Calculated properties

rutile TiO2 with 2 Al_Ti and 1 V_O per 16-f.u. cell, (110) film with 50% of its lattice mismatch to SnO2 taken up as strain, most stable arrangement identified, monoclinic Cm, axes as in ideal rutile, taking a ≤ b | PBEsol on r2SCAN+rVV10 geometries (remark: not checked against measurements; the rutile cell can't hold a distortion that may lower it; for one orientation of the dopants) | mean Born effective charge of Al along a: 4.01 e | mean Born effective charge of Al along b: 4.01 e | mean Born effective charge of Al along c: 3.63 e | mean Born effective charge of Ti along a: 5.41 e | mean Born effective charge of Ti along b: 5.41 e | mean Born effective charge of Ti along c: 6.40 e
anatase cell of 8 TiO2 units in which aluminum replaces 2 of the titanium atoms and 1 oxygen atom is missing, lowest arrangement found, (101) film at -2% biaxial strain, space group P-1, the ideal anatase cell's axes | PBEsol on r2SCAN+rVV10 geometries (remark: not checked against measurements; the anatase cell is partly reconstructed; functionals give different space groups; for one orientation of the dopants) | mean Born effective charge of Al along a: 3.40 e | mean Born effective charge of Al along b: 2.80 e | mean Born effective charge of Al along c: 3.64 e | mean Born effective charge of Ti along a: 5.11 e | mean Born effective charge of Ti along b: 5.21 e | mean Born effective charge of Ti along c: 5.00 e
(Al, F) co-doped rutile TiO2 with 1 Al replacing Ti and 1 F replacing O in 8 formula units, film orientation: (001), biaxial strain: 0%, space group: Cm, configuration: lowest in energy found, axes: ideal rutile cell with a ≤ b | PBEsol on r2SCAN+rVV10 geometries (remark: not checked against measurements) | mean Born effective charge of Al along a: 3.59 e | mean Born effective charge of Al along b: 3.59 e | mean Born effective charge of Al along c: 3.85 e | mean Born effective charge of Ti along a: 5.77 e | mean Born effective charge of Ti along b: 5.77 e | mean Born effective charge of Ti along c: 6.90 e
rutile TiO2 with 2 Al_Ti and 1 V_O per 16-f.u. cell, lowest arrangement found, stress-free, space group Fmm2, the ideal rutile cell's axes a ≤ b | PBEsol on r2SCAN+rVV10 geometries (remark: not checked against measurements) | mean Born effective charge of Al along a: 3.92 e | mean Born effective charge of Al along b: 3.92 e | mean Born effective charge of Al along c: 3.47 e | mean Born effective charge of Ti along a: 5.50 e | mean Born effective charge of Ti along b: 5.50 e | mean Born effective charge of Ti along c: 7.13 e